Relaxed structures from a DFT study of Cr on Sb's site in BiSbTe3 (P2/m)

They can include metastable forms and reference structures, such as a clean host or a free molecule. Learned potentials proposed many of the starting structures, and made any amorphous part.

A periodic cell (Bi10CrSb9Te30, charge +1, net moment 2 μB), relaxed in HSE06:
50
Lattice="-7.5259 8.6777 0.0044 5.0161 4.3389 10.3884 2.5098 8.6777 -10.3928" pbc="T T T"
Sb 1.292 10.869 -8.432
Bi -2.537 13.022 -8.441
Te 0.12 13.042 -6.774
Te 0.081 8.692 -6.712
Te 3.705 10.85 -6.661
Te -3.853 15.197 -6.653
Te -1.178 6.516 -3.75
Te -5.083 13.029 -3.689
Te -1.196 15.177 -3.739
Te 2.312 8.881 -3.474
Te -0.964 10.849 -3.513
Te 2.332 12.811 -3.462
Bi 5.027 12.975 -2.054
Sb 1.241 6.529 -2.013
Bi -2.472 8.681 -2.048
Sb -6.272 10.825 -2.049
Bi -2.464 13.002 -2.042
Sb 1.251 15.119 -2.002
Bi -2.521 17.35 -2.045
Cr 1.24 10.846 -1.771
Te 0.089 8.828 -0.139
Te 3.584 10.856 -0.143
Te 0.093 12.86 -0.121
Te -0.004 4.326 -0.017
Te -3.763 6.503 -0.025
Te 3.747 6.511 -0.005
Te -3.764 10.834 -0.013
Te 3.769 15.193 -0.012
Te 0.001 17.361 -0.004
Bi 2.488 4.353 2.007
Sb -1.242 6.488 2.017
Bi -5.031 8.713 2.01
Bi 2.492 8.684 1.989
Sb -1.235 10.851 1.972
Sb 6.341 10.896 2.043
Bi 2.498 13.011 2.015
Sb -1.26 15.233 2.03
Te 1.205 6.51 3.712
Te 5.109 8.64 3.663
Te -2.411 8.655 3.652
Te 1.198 10.839 3.717
Te -2.417 13.003 3.651
Te 1.186 15.182 3.692
Te 3.809 6.499 6.626
Te -3.719 10.834 6.639
Te -0.078 8.658 6.707
Te -0.075 13.021 6.689
Bi 2.533 8.659 8.334
Sb -1.257 10.807 8.372
Te -2.501 13.004 10.386

A periodic cell (Bi10CrSb9Te30, net moment 3 μB), relaxed in DD-RSH-CAM:
50
Lattice="-7.5259 8.6777 0.0044 5.0161 4.3389 10.3884 2.5098 8.6777 -10.3928" pbc="T T T"
Te -5.017 17.341 -10.369
Sb 1.29 10.872 -8.436
Bi -2.537 13.03 -8.414
Te 0.085 8.689 -6.697
Te 0.108 13.039 -6.743
Te 3.712 10.858 -6.641
Te -3.846 15.204 -6.631
Te -1.184 6.515 -3.751
Te -5.092 13.036 -3.675
Te -1.213 15.172 -3.743
Te 2.311 8.857 -3.491
Te -0.978 10.848 -3.519
Te 2.319 12.825 -3.467
Sb 1.257 6.554 -1.985
Bi -2.488 8.68 -2.043
Sb -6.273 10.845 -2.017
Bi -2.473 12.998 -2.018
Bi 5.01 12.983 -2.04
Sb 1.244 15.121 -1.989
Bi -2.539 17.342 -2.022
Cr 1.244 10.842 -1.739
Te 0.075 8.813 -0.092
Te 3.611 10.849 -0.088
Te 0.088 12.872 -0.087
Te -0.006 4.331 0.003
Te -3.76 6.509 -0.001
Te 3.761 6.514 0.026
Te -3.767 10.837 0.007
Te 3.758 15.192 0.005
Te -0.003 17.357 0.008
Bi 2.497 4.354 2.026
Sb -1.245 6.491 2.029
Bi -5.016 8.709 2.028
Bi 2.502 8.678 2.038
Sb -1.225 10.85 1.996
Sb 6.327 10.897 2.024
Bi 2.509 13.023 2.042
Sb -1.248 15.226 2.065
Te 5.118 8.645 3.705
Te -2.408 8.652 3.691
Te -2.413 13.001 3.693
Te 1.213 15.199 3.745
Te 1.202 6.499 3.762
Te 1.206 10.847 3.764
Te 3.795 6.492 6.628
Te -0.097 8.666 6.71
Te -3.727 10.83 6.653
Te -0.088 13.036 6.697
Bi 2.521 8.663 8.348
Sb -1.264 10.811 8.404

A periodic cell (Bi10CrSb9Te30, charge -1, net moment 4 μB), relaxed in DD-RSH-CAM:
50
Lattice="-7.5259 8.6777 0.0044 5.0161 4.3389 10.3884 2.5098 8.6777 -10.3928" pbc="T T T"
Sb 1.283 10.874 -8.446
Bi -2.548 13.07 -8.382
Te 0.115 13.039 -6.75
Te 0.096 8.672 -6.726
Te 3.72 10.858 -6.644
Te -3.801 15.209 -6.618
Te -1.178 6.52 -3.767
Te -1.211 15.17 -3.769
Te -1.225 10.833 -3.742
Te -5.098 13.046 -3.693
Te 2.354 8.82 -3.531
Te 2.361 12.872 -3.531
Bi -2.483 8.699 -2.091
Bi -2.469 12.953 -2.074
Sb 1.273 6.57 -1.999
Sb -6.282 10.853 -2.027
Bi 4.992 12.988 -2.032
Sb 1.238 15.091 -2.019
Bi -2.531 17.328 -2.03
Cr 1.193 10.839 -1.838
Te 0.059 8.792 -0.089
Te 0.091 12.877 -0.116
Te 0 4.33 -0.007
Te -3.755 6.506 -0.003
Te -7.518 8.671 0.007
Te -3.755 10.843 -0.021
Te 3.795 10.848 0.027
Te -3.759 15.184 0.015
Te 3.77 15.197 -0.017
Te 0.006 17.349 0.006
Sb 6.28 10.874 1.931
Bi 2.506 4.347 2.012
Sb -1.244 6.5 1.986
Bi -5.041 8.68 2.031
Bi 2.5 8.66 2.009
Sb -1.213 10.847 1.961
Bi 2.512 13.032 2.022
Sb -1.219 15.223 2.046
Te 1.212 6.5 3.742
Te 5.12 8.645 3.669
Te -2.395 8.664 3.658
Te 1.217 10.851 3.741
Te -2.405 12.995 3.671
Te 1.218 15.198 3.76
Te 3.785 6.494 6.628
Te -3.732 10.824 6.645
Te -0.079 8.678 6.7
Te -0.105 13.024 6.697
Bi 2.526 8.674 8.343
Sb -1.276 10.807 8.389

A periodic cell (Bi10CrSb9Te30, charge +3), relaxed in DD-RSH-CAM:
50
Lattice="-7.5259 8.6777 0.0044 5.0161 4.3389 10.3884 2.5098 8.6777 -10.3928" pbc="T T T"
Te 2.506 8.676 -10.377
Sb 1.268 10.825 -8.381
Bi -2.513 13.033 -8.386
Te 0.074 8.707 -6.684
Te 0.127 13.054 -6.724
Te 3.691 10.834 -6.594
Te -3.854 15.194 -6.594
Te -1.159 6.517 -3.794
Te -1.187 15.198 -3.784
Te -5.107 13.017 -3.721
Te -0.934 10.854 -3.582
Te 2.299 8.925 -3.459
Te 2.33 12.823 -3.484
Bi -2.471 8.705 -2.087
Sb -6.284 10.787 -2.093
Bi -2.452 12.978 -2.081
Bi 5.02 12.977 -2.067
Sb 1.214 6.465 -2.012
Sb 1.254 15.122 -2.028
Bi -2.512 17.347 -2.047
Cr 1.241 10.811 -1.808
Te 0.124 8.841 -0.222
Te 3.546 10.878 -0.168
Te 0.131 12.823 -0.187
Te 0.032 4.389 -0.067
Te -3.769 6.508 -0.022
Te 3.759 6.505 0.018
Te -3.76 10.828 -0.012
Te 3.77 15.203 0.005
Te 0.017 17.375 -0.001
Bi 2.478 4.358 2.027
Bi -5.049 8.713 2.044
Bi 2.506 8.682 2.003
Sb -1.245 10.864 2
Bi 2.494 12.991 2.037
Sb -1.24 6.513 2.051
Sb 6.347 10.874 2.061
Sb -1.269 15.228 2.054
Te 5.082 8.632 3.708
Te -2.409 8.698 3.679
Te -2.415 12.968 3.689
Te 1.172 15.178 3.739
Te 1.218 6.514 3.752
Te 1.199 10.817 3.765
Te 3.806 6.496 6.575
Te -3.723 10.844 6.604
Te -0.068 13.027 6.627
Te -0.089 8.669 6.678
Bi 2.516 8.665 8.328
Sb -1.247 10.805 8.36

A periodic cell (Bi10CrSb9Te30, charge +1), relaxed in DD-RSH-CAM:
50
Lattice="-7.5259 8.6777 0.0044 5.0161 4.3389 10.3884 2.5098 8.6777 -10.3928" pbc="T T T"
Te 2.513 8.678 -10.342
Sb 1.28 10.886 -8.387
Bi -2.536 13.043 -8.368
Te 0.128 13.038 -6.691
Te 0.054 8.685 -6.65
Te 3.715 10.857 -6.588
Te -3.843 15.189 -6.59
Te -1.177 6.521 -3.772
Te -1.182 15.192 -3.762
Te -5.118 13.025 -3.705
Te -1.06 10.826 -3.628
Te 2.304 8.838 -3.522
Te 2.382 12.899 -3.523
Bi -2.472 8.698 -2.073
Bi -2.456 12.969 -2.089
Sb 1.254 6.549 -2.014
Sb -6.269 10.833 -2.019
Bi 5.002 12.993 -2.046
Sb 1.26 15.1 -2.01
Bi -2.552 17.347 -2.043
Cr 1.244 10.862 -1.833
Te 0.068 8.789 -0.107
Te 3.671 10.86 -0.061
Te 0.099 12.852 -0.14
Te -0.01 4.312 0.029
Te -3.777 6.5 0.012
Te 3.748 6.512 0.013
Te -3.755 10.838 0.013
Te 3.772 15.191 0.019
Te -0.001 17.377 0.044
Bi 2.494 4.353 2.046
Bi 2.504 8.684 1.992
Sb -1.226 10.851 2.013
Sb 6.29 10.885 2.047
Sb -1.231 6.534 2.07
Bi -5.054 8.694 2.056
Bi 2.498 13.004 2.055
Sb -1.245 15.218 2.056
Te 5.103 8.625 3.709
Te -2.402 8.676 3.716
Te -2.406 12.998 3.708
Te 1.222 6.523 3.761
Te 1.202 10.83 3.776
Te 1.169 15.159 3.76
Te 3.811 6.502 6.641
Te -3.734 10.846 6.634
Te -0.083 8.684 6.722
Te -0.087 13.016 6.695
Bi 2.531 8.67 8.359
Sb -1.261 10.805 8.409

A periodic cell (Bi10CrSb9Te30, charge +3, net moment 2 μB), relaxed in DD-RSH-CAM:
50
Lattice="-7.5259 8.6777 0.0044 5.0161 4.3389 10.3884 2.5098 8.6777 -10.3928" pbc="T T T"
Te 2.51 8.687 -10.375
Sb 1.279 10.862 -8.388
Bi -2.531 13.025 -8.399
Te 0.074 8.709 -6.652
Te 0.098 13.006 -6.697
Te 3.691 10.84 -6.602
Te -3.851 15.19 -6.602
Te -1.152 6.532 -3.803
Te -5.092 13.024 -3.751
Te -1.162 15.208 -3.795
Te -1.001 10.843 -3.577
Te 2.324 8.834 -3.542
Te 2.354 12.866 -3.506
Sb 1.264 6.504 -2.059
Bi -2.466 8.689 -2.077
Sb -6.285 10.8 -2.103
Bi -2.465 12.99 -2.095
Bi 5.012 12.976 -2.069
Bi -2.517 17.349 -2.084
Sb 1.271 15.129 -2.038
Cr 1.244 10.845 -1.799
Te 0.086 8.799 -0.151
Te 3.598 10.868 -0.136
Te 0.086 12.879 -0.133
Te 0.002 4.351 -0.013
Te -3.767 6.5 -0.017
Te 3.749 6.514 -0.002
Te -3.755 10.838 -0.022
Te 3.766 15.196 -0.006
Te 0.002 17.38 0.02
Bi 2.49 4.356 2.031
Bi -5.049 8.717 2.049
Bi 2.496 8.668 2.011
Sb -1.229 10.839 1.974
Bi 2.498 12.996 2.041
Sb -1.268 6.462 2.071
Sb 6.33 10.885 2.083
Sb -1.255 15.24 2.066
Te 1.212 6.506 3.747
Te 5.096 8.641 3.733
Te -2.411 8.672 3.693
Te -2.407 12.978 3.684
Te 1.162 15.167 3.735
Te 1.183 10.827 3.754
Te 3.811 6.499 6.571
Te -3.713 10.855 6.597
Te -0.074 13.025 6.636
Te -0.074 8.689 6.671
Bi 2.538 8.672 8.319
Sb -1.241 10.812 8.343

A periodic cell (Bi10CrSb9Te30, charge +1, net moment 2 μB), relaxed in DD-RSH-CAM:
50
Lattice="-7.5259 8.6777 0.0044 5.0161 4.3389 10.3884 2.5098 8.6777 -10.3928" pbc="T T T"
Sb 1.289 10.866 -8.429
Bi -2.527 13.024 -8.425
Te 0.084 8.693 -6.687
Te 0.113 13.029 -6.749
Te 3.712 10.849 -6.64
Te -3.838 15.193 -6.627
Te -1.173 6.521 -3.783
Te -1.191 15.182 -3.772
Te -5.097 13.027 -3.72
Te 2.312 8.844 -3.523
Te -0.994 10.848 -3.55
Te 2.338 12.853 -3.492
Bi -2.481 8.685 -2.069
Sb -6.27 10.824 -2.056
Bi -2.474 12.998 -2.065
Bi 5.014 12.979 -2.069
Bi -2.531 17.344 -2.062
Sb 1.255 6.529 -2.024
Sb 1.258 15.127 -2.012
Cr 1.247 10.845 -1.789
Te 0.078 8.815 -0.133
Te 3.601 10.859 -0.128
Te 0.09 12.875 -0.118
Te 0.001 4.332 -0.012
Te -3.763 6.506 -0.021
Te 3.753 6.511 -0.002
Te -3.763 10.833 -0.011
Te 3.763 15.19 -0.008
Te 0.002 17.355 0
Te 0.005 21.683 -0.002
Bi 2.497 4.356 2.023
Sb -1.245 6.487 2.022
Bi -5.024 8.708 2.026
Bi 2.501 8.68 2.009
Sb -1.238 10.852 1.986
Bi 2.502 13.009 2.032
Sb -1.258 15.227 2.043
Sb 6.336 10.894 2.053
Te 1.208 6.508 3.74
Te 5.11 8.644 3.702
Te -2.408 8.656 3.678
Te 1.2 10.836 3.743
Te -2.417 12.999 3.684
Te 1.188 15.185 3.715
Te 3.81 6.496 6.597
Te -3.72 10.837 6.614
Te -0.092 8.668 6.682
Te -0.085 13.023 6.663
Bi 2.526 8.664 8.322
Sb -1.252 10.809 8.369
